First-principles data

Formula & Functional & Remark & Result \\
\hline
glassy As$_{0.42}$Te$_{0.41}$Ge$_{0.1}$Ga$_{0.07}$ & HSE06 & a learned potential made the glass & theoretical band gap (tail states excluded) 1.485 eV \\
glassy silicon titanium oxide (Ti/(Si+Ti) = 0.09) & r²SCAN+rVV10 & a learned potential made the glass; this method failed its lab check; its conductivities tend to be low & AF thermal conductivity at 600 K 1.11 W/m-K \\